First-principles data

Task: estimate the revPBE result for Cd3Mg3SeTe5 [Cm, monoclinic].
Answer: directionally averaged hole effective mass (harmonic mean) 0.283 m_e

Task: estimate the GGA-PBE result for Al3In3N8Sc2 [Cmm2, orthorhombic].
Answer: directionally averaged hole effective mass (harmonic mean) 0.820 m_e, G_VRH 60.49 GPa, aggregate Young's modulus Y (VRH) 159.8 GPa, Hill-averaged Poisson ratio 0.321 and speed of sound (longitudinal, polycrystalline) 6.902 km s⁻¹

Q: What does GLLB-SC give for O13Pb4Sb2Zr2 [Imm2, orthorhombic] (pressurized to 6 GPa) (remark: doubtful)?
A: The directionally averaged hole effective mass (harmonic mean) is 1.136 m_e.

Q: What does mBJ give for Mg2O4Si [Fd-3m, cubic] (-1.6% uniaxial strain parallel to [110])?
A: The directionally averaged hole effective mass (harmonic mean) is 2.268 m_e.

Task: estimate the LDA result for InNbO4 [Cmmm, orthorhombic] (biaxial ε∥ = +2%, (001) plane).
Answer: directionally averaged hole effective mass (harmonic mean) 1.962 m_e, E(ε) − E(0) 9.823 meV per atom and direction-averaged in-plane stress σip (positive for tension) 6.260 GPa

Task: estimate the GGA-PBE result for Cl2Li5PS4 [Amm2, orthorhombic] (+0.75% uniaxial strain parallel to [010]).
Answer: directionally averaged hole effective mass (harmonic mean) 1.577 m_e, E(ε) − E(0) 0.131 meV per atom and uniaxial stress (tension positive) 0.301 GPa

Q: What does GGA-PBEsol give for In2P2Sr [P63/mmc, hexagonal] (+3% [0001] uniaxial strain, lateral dimensions fixed)?
A: The directionally averaged hole effective mass (harmonic mean) is 0.080 m_e, the E(ε) − E(0) is 7.257 meV per atom and the uniaxial stress (tension positive) is 3.004 GPa.

Q: What does GGA-PBEsol give for beta-AlH4Li (+1% uniaxial strain parallel to [001]) (remark: doubtful)?
A: The directionally averaged hole effective mass (harmonic mean) is 7.269 m_e.

Q: What does GGA-PBEsol give for BaO6PbZr2 [I-42m, tetragonal] (remark: doubtful)?
A: The directionally averaged hole effective mass (harmonic mean) is 1.270 m_e.

Q: What does GGA-PBEsol give for BrClN2Th2 [P21/m, monoclinic] (+3% biaxial strain parallel to (001), zero out-of-plane strain) (remark: doubtful)?
A: The directionally averaged hole effective mass (harmonic mean) is 1.113 m_e.

Task: estimate the LAK result for MgZnCl4 [P-4m2] (+2% uniaxial strain along [110], other dimensions held) (remark: doubtful).
Answer: directionally averaged hole effective mass (harmonic mean) 1.940 m_e

Q: What does r²SCAN give for Cd2S3Te3Zn4 [Cm, monoclinic] (biaxial ε∥ = +1%, (001) plane) (remark: doubtful)?
A: The directionally averaged hole effective mass (harmonic mean) is 0.294 m_e.

Task: estimate the PW91 result for CaGeLi2O4 [I-42m, tetragonal] (biaxial ε∥ = -1.5%, (001) plane).
Answer: directionally averaged hole effective mass (harmonic mean) 1.826 m_e, E(ε) − E(0) 2.077 meV per atom and direction-averaged in-plane stress σip (positive for tension) -1.904 GPa

Q: What does LDA give for Ba2YNbO6 [Fm-3m] (+1% biaxial strain in the (111) plane) (remark: doubtful: the result may have an error that comes from the set-up or the analysis)?
A: The directionally averaged hole effective mass (harmonic mean) is 1.452 m_e.

Task: estimate the GGA-PBEsol result for Li2CuTeS3I [Cm].
Answer: directionally averaged hole effective mass (harmonic mean) 0.771 m_e

Q: What does GGA-PBEsol give for ordered AlAs0.25Sb0.75 [R3m, rhombohedral] (+3% biaxial strain parallel to (0001), zero out-of-plane strain) (remark: doubtful: the gap is so narrow that the bands may be inverted)?
A: The directionally averaged hole effective mass (harmonic mean) is 0.149 m_e.

Q: What does rVV10 give for a 2D sheet of PbSe (uniaxially strained in-plane by +0.5%, normal to a shortest lattice vector) (remark: doubtful)?
A: The directionally averaged hole effective mass (harmonic mean) is 0.135 m_e.

Task: estimate the GGA-PBE result for a sheet of GaTe.
Answer: directionally averaged hole effective mass (harmonic mean) 0.323 m_e

Task: estimate the GGA-PBEsol result for Fe2Si3 [P-4c2, tetragonal] (-0.75% uniaxial strain parallel to [100]) (remark: doubtful: the gap is so narrow that the bands may be inverted).
Answer: directionally averaged hole effective mass (harmonic mean) 0.554 m_e

Q: What does GGA-PBEsol give for Zn2Al2O5 [P63/mmc]?
A: The directionally averaged hole effective mass (harmonic mean) is 1.129 m_e.

Q: What does mBJ give for In2Cd3SnO8 [Cm] (remark: doubtful)?
A: The directionally averaged hole effective mass (harmonic mean) is 5.186 m_e.

Task: estimate the GGA-PBE result for Zr2As3PS12 [Pm] (+1.5% shear strain between [001] and [010]).
Answer: directionally averaged hole effective mass (harmonic mean) 0.903 m_e, E(ε) − E(0) 0.108 meV per atom and shear stress τ 0.083 GPa

Q: What does PBE+D3(BJ) give for S6Sn2Ti [P-3m1, trigonal] (biaxial ε∥ = -2.4%, (0001) plane)?
A: The directionally averaged hole effective mass (harmonic mean) is 0.225 m_e, the E(ε) − E(0) is 13.21 meV per atom and the direction-averaged in-plane stress σip (positive for tension) is -4.218 GPa.

Task: estimate the GGA-PBEsol result for monoclinic NbO4Y (+2.25% [001] uniaxial strain, lateral dimensions fixed).
Answer: directionally averaged hole effective mass (harmonic mean) 1.677 m_e, E(ε) − E(0) 5.495 meV per atom and uniaxial stress (tension positive) 6.289 GPa